Simulation summary

LDA predicts that a MgBaGe(110) slab (P213, #198) (15.3-Å-thick slab) has an ionization potential of 2.74 eV.
PBEsol gives a Ga3N2P(11-20) slab (P3m1, #156) (6.8-Å-thick slab) an ionization potential of 5.23 eV.
r2SCAN+D3(BJ)-ATM gives a 2D sheet of ordered Sn0.8Ge0.2Se2 (C2/m, #12) (2-layer-thick film) an ionization potential of 6.21 eV.
PBEsol gives a GaInNAs(110) slab (Pmc21, #26) (9.9-Å-thick slab) an ionization potential of 5.16 eV.
HSE06 predicts that a calcium carbonate(001) slab (P-1, #2) (6.2-Å-thick slab) has an ionization potential of 7.01 eV.
HSE06 predicts that an ordered Hg0.5Zn0.5Se(110) slab (I-42d, #122) (8.3-Å-thick slab) has an ionization potential of 6.08 eV.
LDA predicts that the (100) surface of Cs3H2F (I4/mmm) (10.8 Å film) has an ionization potential of 2.98 eV.
TASK predicts that the (100) surface of Ba2InO3Br (P4/nmm) (10.6 Å film) has an ionization potential of 4.57 eV.